{"formula": "reactant complex (RC) of WF₆(g) + Si(NH₂)(OSiH₃)₃(g) → W(NHSi(OSiH₃)₃)F₅(g) + HF(g)", "case": "singlet; second reactant: a molecular model of an amino group on oxide; surface modeled: silicon oxynitride", "xc": "PW6B95-D3(BJ)//ωB97X-D3(BJ)", "remark": "not checked against measurements", "enthalpy at 298 K relative to the separated reactants [kJ/mol]": -43.6}
{"formula": "post-reaction complex for the gas-phase ligand metathesis MoI₄ + AlH(CH₃)₂ → MoHI₃ + Al(CH₃)₂I", "case": "triplet spin state", "xc": "PBE0-D3(BJ)//ωB97X-D3(BJ)", "remark": "not checked against measurements", "enthalpy at 298 K relative to the separated reactants [kJ/mol]": -117.0}
{"formula": "intermediate of the gas-phase ligand exchange Sc(MeCp)3 + AlH3 → ScH(MeCp)2 + AlH2(MeCp)", "case": "singlet state, after bond formation but before bond cleavage", "xc": "ωB97M-V//ωB97X-D3(BJ)", "remark": "not checked against measurements", "enthalpy at 298 K relative to the separated reactants [kJ/mol]": -132.3}
{"formula": "the reactant complex of the gas-phase reaction Al(CH3CH(CH3)O)(CH3)2 + SiH3NHSiH3 → Al(N(SiH3)2)(CH3)2 + CH3CH(CH3)OH", "case": "singlet; second reactant: a molecular model of an imide bridge; surface modeled: silicon nitride", "xc": "r²SCAN-D4//ωB97X-D3(BJ)", "remark": "not checked against measurements", "enthalpy at 298 K relative to the separated reactants [kJ/mol]": -71.6}
{"formula": "precursor complex in the gas-phase ligand metathesis of WO₂Cl₂ with Zn(C₂H₅)₂ giving WO₂(C₂H₅)Cl and Zn(C₂H₅)Cl", "case": "spin singlet", "xc": "PBE0-D3(BJ)//ωB97X-D3(BJ)", "remark": "not checked against measurements", "enthalpy at 298 K relative to the separated reactants [kJ/mol]": -20.2}
{"formula": "an intermediate of the gas-phase ligand exchange ScBr3 + AlH3 → ScHBr2 + AlH2Br", "case": "singlet, with both the old and the new bonds", "xc": "ωB97M-V//ωB97X-D3(BJ)", "remark": "not checked against measurements", "enthalpy at 298 K relative to the separated reactants [kJ/mol]": -142.8}
{"formula": "intermediate in the gas-phase ligand-exchange reaction Rh(CH₂CHCH₂)(CO)₂ + Al(CH₃)₃ → Rh(CH₃)(CO)₂ + Al(CH₂CHCH₂)(CH₃)₂", "case": "singlet state, after bond formation but before bond cleavage", "xc": "r²SCAN-D4//ωB97X-D3(BJ)", "remark": "not checked against measurements", "enthalpy at 298 K relative to the separated reactants [kJ/mol]": -12.4}
{"formula": "intermediate in the gas-phase ligand-exchange reaction WOF₄ + AlCl₃ → WOClF₃ + AlCl₂F", "case": "singlet state, after bond formation but before bond cleavage", "xc": "PBE0-D3(BJ)//ωB97X-D3(BJ)", "remark": "not checked against measurements", "enthalpy at 298 K relative to the separated reactants [kJ/mol]": -100.3}
{"formula": "BCl₃···CH₃OH precursor complex on the gas-phase protolysis pathway to BCl₂OCH₃ + HCl", "case": "spin singlet", "xc": "r²SCAN-D4//ωB97X-D3(BJ)", "remark": "not checked against measurements", "enthalpy at 298 K relative to the separated reactants [kJ/mol]": -47.7}
{"formula": "the reactant complex of the gas-phase oxidative addition Ru(CO)4 + SiH2Cl2 → RuH(SiHCl2)(CO)4", "case": "singlet", "xc": "PBE0-D3(BJ)//ωB97X-D3(BJ)", "remark": "not checked against measurements", "enthalpy at 298 K relative to the separated reactants [kJ/mol]": -30.4}
{"formula": "reactant complex of the gas-phase protolysis Pt(CH3)2(cod) + HCl → Pt(CH3)(cod)Cl + CH4", "case": "singlet; cod: 1,5-cyclooctadiene", "xc": "r²SCAN-D4//ωB97X-D3(BJ)", "remark": "not checked against measurements", "enthalpy at 298 K relative to the separated reactants [kJ/mol]": -33.4}
{"formula": "intermediate of the gas-phase abstraction RhCl3 + CH3 → RhCl2 + CH3Cl", "case": "doublet, with both the old and the new bonds", "xc": "r²SCAN-D4//ωB97X-D3(BJ)", "remark": "not checked against measurements; a ground state's spin is unsure", "enthalpy at 298 K relative to the separated reactants [kJ/mol]": -158.8}
{"formula": "reactant complex of the gas-phase abstraction Cu(iPr-amd) + Cl → Cu(CH3CH(CH2)NC(CH3)NCH(CH3)CH3) + HCl", "case": "doublet; iPr-amd: N,N'-diisopropylacetamidinate", "xc": "ωB97M-V//ωB97X-D3(BJ)", "remark": "not checked against measurements", "enthalpy at 298 K relative to the separated reactants [kJ/mol]": -323.3}
{"formula": "the product complex of the gas-phase reaction Al(CH3CH(CH3)O)(CH3)2 + Si(OH)(OSiH3)3 → Al(OSi(OSiH3)3)(CH3)2 + CH3CH(CH3)OH", "case": "singlet; second reactant: a molecular model of a lone silanol; surface modeled: silica", "xc": "PW6B95-D3(BJ)//ωB97X-D3(BJ)", "remark": "not checked against measurements", "enthalpy at 298 K relative to the separated reactants [kJ/mol]": -152.0}
{"formula": "reactant complex of the gas-phase reaction HfCpCl3 + Si(OCH3)(OSiH3)3 → Hf(CH3O)CpCl2 + SiCl(OSiH3)3", "case": "singlet; second reactant: a molecular model of a methoxy group; surface modeled: silica", "xc": "PBE0-D3(BJ)//ωB97X-D3(BJ)", "remark": "not checked against measurements", "enthalpy at 298 K relative to the separated reactants [kJ/mol]": -57.8}
{"formula": "reaction intermediate of MoCl₄ + N₂H₄ → Mo(NH₂)₂Cl₄ (oxidative addition, gas phase)", "case": "2S + 1 = 3, old and new bonds coexisting", "xc": "ωB97M-V//ωB97X-D3(BJ)", "remark": "not checked against measurements", "enthalpy at 298 K relative to the separated reactants [kJ/mol]": -112.1}
{"formula": "exit-channel complex of the gas-phase TaI₅ + Si₂H₆ → Ta(SiH₃)I₄ + SiH₃I silylation", "case": "spin singlet", "xc": "PBE0-D3(BJ)//ωB97X-D3(BJ)", "remark": "not checked against measurements", "enthalpy at 298 K relative to the separated reactants [kJ/mol]": 2.0}
{"formula": "the product complex of the gas-phase ligand exchange MoCl4 + Al(CH3)3 → Mo(CH3)Cl3 + Al(CH3)2Cl", "case": "triplet", "xc": "PBE0-D3(BJ)//ωB97X-D3(BJ)", "remark": "not checked against measurements", "enthalpy at 298 K relative to the separated reactants [kJ/mol]": -147.6}
{"formula": "pre-reaction complex of the gas-phase protolysis PtCl₂(CO)₂ + (CH₃)₃CNH₂ → Pt((CH₃)₃CNH)Cl(CO)₂ + HCl", "case": "spin singlet", "xc": "PBE0-D3(BJ)//ωB97X-D3(BJ)", "remark": "not checked against measurements", "enthalpy at 298 K relative to the separated reactants [kJ/mol]": -30.7}
{"formula": "reactant complex of the gas-phase reaction HfCpCl3 + Si(OH)(OSiH3)3 → HfCp(OH)Cl2 + SiCl(OSiH3)3", "case": "singlet; second reactant: a molecular model of a lone silanol; surface modeled: silica", "xc": "r²SCAN-D4//ωB97X-D3(BJ)", "remark": "not checked against measurements", "enthalpy at 298 K relative to the separated reactants [kJ/mol]": -54.2}
{"formula": "product complex of the gas-phase ligand exchange Sc(MeCp)3 + AlH3 → ScH(MeCp)2 + AlH2(MeCp)", "case": "spin singlet", "xc": "ωB97M-V//ωB97X-D3(BJ)", "remark": "not checked against measurements", "enthalpy at 298 K relative to the separated reactants [kJ/mol]": -142.1}
{"formula": "an intermediate of the gas-phase ligand exchange CuI + BH3 → CuH + BH2I", "case": "singlet, with both the old and the new bonds, off the path", "xc": "PBE0-D3(BJ)//ωB97X-D3(BJ)", "remark": "not checked against measurements", "enthalpy at 298 K relative to the separated reactants [kJ/mol]": -100.8}
{"formula": "post-reaction complex for the gas-phase ligand metathesis RuCl₄ + AlH₃ → RuHCl₃ + AlH₂Cl", "case": "spin singlet", "xc": "ωB97M-V//ωB97X-D3(BJ)", "remark": "not checked against measurements; a ground state's spin is unsure", "enthalpy at 298 K relative to the separated reactants [kJ/mol]": -320.4}
{"formula": "product complex for the gas-phase abstraction reaction IrF₆ + SiH₃ → IrF₅ + SiH₃F", "case": "triplet spin state", "xc": "r²SCAN-D4//ωB97X-D3(BJ)", "remark": "not checked against measurements; strong spin-orbit coupling is left out", "enthalpy at 298 K relative to the separated reactants [kJ/mol]": -327.6}